{"formula": "LiNp3O12Rb2", "sg": "R-3m", "xc": "DFT (r2SCAN)", "nearest-neighbour Np–O distance [Å]": 1.81, "nearest-neighbour Li–O distance [Å]": 2.08, "nearest-neighbour Rb–O distance [Å]": 3.23}
{"formula": "La2Ag5Zn3", "sg": "Ibam", "xc": "DFT (r2SCAN)", "nearest-neighbour Ag–Zn distance [Å]": 2.61, "nearest-neighbour La–Zn distance [Å]": 3.19}